DFT results

At the r²SCAN+SOC level, HfTa<sub>2</sub>C<sub>2</sub> (space group Immm) shows a volume of 14 Å³/atom.